Q: What does DD-r2SCAN give for Zn on Si's site next to a vacancy of Si in diamond cubic Si (space group Fd-3m) (net spin 0 μB at charge 0 and 1 μB at charge -1) (remark: it has rearranged away from the named sites)?
A: The transition level above valence band (0/-1) is 0.69 eV and the transition level below conduction band (0/-1) is 0.46 eV.

Q: What does HSE06 hybrid DFT give for a vacancy of Ga next to a vacancy of P in zinc-blende GaP (space group F-43m) (in its lowest form at each charge) (remark: not checked against measurements)?
A: The transition level above valence band (0/-2) is 1.03 eV, the pressure coefficient of the transition level's height above the valence band (0/-2) is -71 meV/GPa and the pressure coefficient of the transition level's depth below the conduction band (0/-2) is 51 meV/GPa.

Task: estimate the DD-r2SCAN result for a Te_O center in monoclinic HfO₂ (space group P2₁/c) (O site with Hf coordination number 4 and average bond distance 2.20 Å, supercell moment 0 μB for charge +6, 1 μB for charge +5) (remark: it has rearranged away from the named sites; one charge is never the lowest (negative U); an unsure charge correction).
Answer: transition level above valence band (+6/+5) 1.55 eV and transition level below conduction band (+6/+5) 5.03 eV

Q: What does HSE06 hybrid DFT give for an In_Si center in 4H-SiC (Si_h site, net magnetic moment 1 μB when the charge is 0 and 0 μB when it is -1)?
A: The transition level above valence band (0/-1) is 0.39 eV and the transition level below conduction band (0/-1) is 2.75 eV.

Q: What does DD-RSH-CAM give for an Au_Si center in ZrSiO₄ (space group I4₁/amd) (remark: spin-orbit coupling matters here, and is left out; less sure for a partly filled d or f shell)?
A: The transition level above valence band (-2/-3) is 5.01 eV and the transition level below conduction band (-2/-3) is 2.97 eV.

Task: estimate the DD-r2SCAN result for Pt on Ga's site in zinc-blende GaAs (space group F-43m) (net spin 2 μB at charge +1 and 3 μB at charge 0) (remark: the spin is unsure).
Answer: transition level above valence band (+1/0) 0.23 eV and transition level below conduction band (+1/0) 1.11 eV

Q: What does HSE06 hybrid DFT give for Zr substitutional at the Mo site of freestanding single-layer 2H-MoS₂ (remark: such values missed their lab check)?
A: The transition level above valence band (+1/0) is -0.03 eV, the transition level below conduction band (+1/0) is 2.25 eV, the transition level relative to the vacuum level (+1/0) is -6.40 eV, the transition level above valence band (0/-1) is 0.88 eV, the transition level below conduction band (0/-1) is 1.35 eV and the transition level relative to the vacuum level (0/-1) is -5.50 eV.

Q: What does DD-r2SCAN give for a Hf_Si center in beta-Si₃N₄ (global-minimum configuration found for each charge state) (remark: not checked against measurements)?
A: The transition level above valence band (0/-1) is 5.33 eV, the pressure coefficient of the transition level's height above the valence band (0/-1) is 9 meV/GPa and the pressure coefficient of the transition level's depth below the conduction band (0/-1) is 5 meV/GPa.

Q: What does r2SCAN meta-GGA give for the Hᵢ–F_O center in HfZrO₄ (space group Pc) (alloy with ordered site occupancies, energetically preferred defect structure taken separately for each charge) (remark: not checked against measurements)?
A: The transition level above valence band (0/-2) is 4.26 eV, the pressure coefficient of the transition level's height above the valence band (0/-2) is 14 meV/GPa and the pressure coefficient of the transition level's depth below the conduction band (0/-2) is -1 meV/GPa.

Task: estimate the DD-RSH-CAM + a hydrogenic model with r2SCAN's band mass result for a Mg_As center in As₂Se₃ (space group C2/m) (4i site, CN = 6 (Se), mean d = 2.68 Å) (remark: this method missed its lab check).
Answer: transition level above valence band (0/-1) 0.00 eV and transition level below conduction band (0/-1) 0.94 eV

Q: What does r2SCAN+rVV10 with spin–orbit coupling give for V_Sn in free-standing monolayer 1T-SnS₂ (remark: the same atoms are lower as another defect; such values missed their lab check)?
A: The transition level above valence band (0/-1) is 1.96 eV, the transition level below conduction band (0/-1) is 0.00 eV, the transition level relative to the vacuum level (0/-1) is -5.15 eV, the transition level above valence band (+2/0) is 0.25 eV, the transition level below conduction band (+2/0) is 1.71 eV and the transition level relative to the vacuum level (+2/0) is -6.86 eV.

Q: What does r2SCAN meta-GGA give for interstitial O in amorphous Ga-Zn oxide (Ga:Zn = 1:5) (at a site where it rests at charge 0 as a peroxide ion, with O bonded to Ga at 1.94 Å, Zn at 2.05 Å, Zn at 2.23 Å, and O bonded to Zn at 1.97 Å, Zn at 2.14 Å) (remark: a learned potential made the glass; not checked against measurements, and a related check on crystals missed; one site in one model)?
A: The transition level above valence band (0/-2) is 0.36 eV.

Task: estimate the r2SCAN with HSE06 band edges result for an Ir_Ga center in monoclinic Ga₂O₃ (4i site, CN = 6 (O), mean d = 2.00 Å) (remark: spin-orbit coupling matters here, and is left out; less sure for a partly filled d or f shell; the host's gap may be too narrow).
Answer: transition level above valence band (+2/+1) 1.26 eV, transition level below conduction band (+2/+1) 2.93 eV, transition level above valence band (+1/0) 2.43 eV and transition level below conduction band (+1/0) 1.76 eV
Measurements on Ga2O3 (C2/m) find a defect level below the conduction band of 2.25 eV (single crystal, for Ir, deep donor, Ir3+/Ir4+, Ga(II) site, optical threshold, photoinduced IR absorption).

Task: estimate the r2SCAN with HSE06 band edges result for a Sb_Ti center in macedonite (PbTiO₃) (remark: the host's gap is unsure; this method missed its lab check).
Answer: transition level above valence band (+1/-1) 2.33 eV and transition level below conduction band (+1/-1) 0.72 eV

Q: What does DD-RSH-CAM give for a Niᵢ center in GaAl₇N₈ (space group Cm) (ordered phase of the alloy) (remark: a lower state may be missing; less sure for a partly filled d or f shell; this method missed its lab check)?
A: The transition level above valence band (+2/+1) is 3.16 eV, the transition level below conduction band (+2/+1) is 2.82 eV, the transition level above valence band (+1/0) is 4.81 eV and the transition level below conduction band (+1/0) is 1.18 eV.

Task: estimate the dielectric-dependent range-separated hybrid r2SCAN result for Au on Se's site in free-standing monolayer 2H-WSe2 (remark: such values missed their lab check).
Answer: transition level above valence band (+1/0) 1.04 eV, transition level below conduction band (+1/0) 1.54 eV, transition level relative to the vacuum level (+1/0) -4.73 eV, transition level above valence band (0/-1) 1.99 eV, transition level below conduction band (0/-1) 0.59 eV and transition level relative to the vacuum level (0/-1) -3.78 eV

Q: What does HSE06 hybrid DFT give for Au substitutional at the S site of freestanding single-layer 2H-WS₂ (remark: such values missed their lab check)?
A: The transition level above valence band (+1/0) is 1.01 eV, the transition level below conduction band (+1/0) is 1.36 eV, the transition level relative to the vacuum level (+1/0) is -5.11 eV, the transition level above valence band (0/-1) is 2.06 eV, the transition level below conduction band (0/-1) is 0.30 eV and the transition level relative to the vacuum level (0/-1) is -4.05 eV.

Q: What does r2SCAN meta-GGA give for a substitutional nitrogen impurity (N_O) in amorphous In-Ga-Zn-O of composition In:Ga:Zn = 1:1:2 (nearest neighbors of the original O atom: Zn (1.98 Å), In (2.11 Å), Zn (2.13 Å), In (2.21 Å)) (remark: a learned potential made the glass; not checked against measurements, and a related check on crystals missed; one site in one model)?
A: The transition level above valence band (+1/-1) is 0.60 eV.

Q: What does rev-vdW-DF2 give for a vanadium-for-hafnium substitution in an isolated 1T-phase HfSe₂ monolayer (remark: such values missed their lab check)?
A: The transition level above valence band (-1/-2) is 0.74 eV, the transition level below conduction band (-1/-2) is -0.17 eV and the transition level relative to the vacuum level (-1/-2) is -4.96 eV.

Task: estimate the DD-RSH-CAM result for a Moᵢ center in alpha-SnO (remark: an unsure finite-size correction; a lower state may be missing; less sure for a partly filled d or f shell; the host's gap may be too wide; this method missed its lab check).
Answer: transition level above valence band (+1/0) 0.43 eV and transition level below conduction band (+1/0) 0.07 eV

Task: estimate the G0W0 from r2SCAN + r2SCAN relaxation energies result for a Cuᵢ center in periclase (MgO) (remark: a lower state may be missing; less sure for a partly filled d or f shell; the host's gap may be too narrow; not converged with the cell's size; not checked against measurements).
Answer: transition level above valence band (+2/+1) 1.49 eV

Q: What does HSE06 on r2SCAN geometries give for an additional cobalt atom in the amorphous GeSe₂ matrix (mean of per-cell minimum-energy sites) (remark: not checked against measurements; a learned potential made the glass; an electronic state is unsure; the guest binds to a flaw of the glass in some cells; charge or spin leaves the guest in some cells; this method may prefer other sites)?
A: The transition level above valence band (0/-1) is 1.44 eV.

Task: estimate the HSE06 hybrid DFT result for a Zr_Al center in wurtzite AlN (space group P6₃mc) (M_tot = 1 μ_B at q = 0, M_tot = 2 μ_B at q = -1).
Answer: transition level above valence band (0/-1) 5.23 eV and transition level below conduction band (0/-1) 0.36 eV

Task: estimate the HSE06 on r2SCAN geometries result for an additional copper atom in the amorphous In₂O₃ matrix (mean of per-cell minimum-energy sites) (remark: not checked against measurements; a learned potential made the glass; charge or spin leaves the guest in some cells; an electronic state is unsure; inside a band).
Answer: transition level above valence band (+2/+1) 2.12 eV